When Hf4InGaN2 [P-6m2] is calculated with PET-OMat-S (machine-learned potential), the elastic modulus C44 is 96.91 GPa, the Poisson's ratio (Hill) is 0.256, the longitudinal wave speed cL in a polycrystal is 4.702 km s⁻¹, the polycrystalline transverse sound velocity is 2.694 km s⁻¹ and the θD from the mean sound velocity is 351.7 K.
When TaVGe [P-62m] is calculated with HSE06, the density of states within about 0.2 eV of the Fermi energy is 0.145 states/eV per atom, the electron spin polarization in an energy window around EF is -11.84 % and the largest atomic spin magnetic moment is 1.681 μ_B.
When MnCN2 [P63/mmc] is calculated with HISS (remark: not the ground state), the B0 is 107 GPa.
We ran HLE17 on orthorhombic indium gold antimonide In5AuSb6 [#21] and found that its density of states within about 0.4 eV of the Fermi energy is 0.432 states/eV per atom.
We ran PBEsol on tetragonal Cs2HI [#127] (-0.5% biaxial strain in the (001) plane) and found that its atomic volume is 40.1 Å³/atom.
When trigonal tin telluride Sn5Te7 [#164] is calculated with LDA, the density of states within about 0.4 eV of the Fermi energy is 0.549 states/eV per atom.
When orthorhombic tantalum vanadium boride Ta4VB6 [#65] is calculated with PET-MAD-S 1.6 (machine-learned potential), the atomic volume is 10.3 Å³/atom.
We ran rev-vdW-DF2 on ZrPt3Se5Te3 [P3m1] (+0.75% shear strain between [11-20] and [1-100]) and found that its density of states within about 0.4 eV of the Fermi energy is 0.347 states/eV per atom, its E(ε) − E(0) is 0.185 meV atom⁻¹ and its τ is 0.349 GPa.
When CdSr2O3 [C2/m] is calculated with HSE06, the heat of formation is -2.17 eV per atom.
We ran HSE12 on ilmenite-type ZnSiO3 (+1% biaxial strain in the (10-10) plane) and found that its computed band gap is 6.25 eV.
When rhombohedral scandium indium oxide Sc3InO6 [#146] (on the lattice of Sc3VO6) is calculated with GW (G0W0@r²SCAN), the optical absorption threshold at 10 per micron is 6.579 eV, the R(589 nm) is 10.97 %, the n(589 nm) is 1.991, the imaginary part of the refractive index at 589 nm is 0.000, the n(193 nm) is 2.705 and the imaginary part of the refractive index at 193 nm is 0.073.
We ran EV93 on tetragonal manganese beryllium selenide MnBeSe2 [#115] (spins up-up-down) and found that its largest atomic spin magnetic moment is 4.221 μ_B.